Computed values

TiReS3Se (P3m1) by rVV10 => electronic density of states near the Fermi level (within about 0.2 eV) 0.686 states/eV per atom, spin polarization near the Fermi level 42.89 %, Hill-averaged shear modulus GH 18.98 GPa, E_VRH 50.69 GPa, single-crystal elastic constant C11 115.9 GPa, single-crystal elastic constant C12 76.18 GPa
Ag2SnGeAs2 (P1), on the lattice of Au2SnGeAs2 by TASK => electronic density of states near the Fermi level (within about 0.2 eV) 0.106 states/eV per atom
HfPt2Ge3 (Pm) by r2SCAN+SOC => electronic density of states near the Fermi level (within about 0.2 eV) 0.531 states/eV per atom
VPt2Se4Te2 (C2/m) by r2SCAN+SOC => electronic density of states near the Fermi level (within about 0.2 eV) 0.321 states/eV per atom, largest local magnetic moment (spin contribution) 1.801 μB, magnitude of the largest atomic orbital magnetic moment 0.044 μB